Simulation summary

Within DFT-r2SCAN, Ti11Hf31Bi2O88 (P1) is found to have a density of 8.98 g/cm^3, an energy above the convex hull of competing phases of 42 meV atom⁻¹ and a cohesive energy of the solid of 7.33 eV per atom.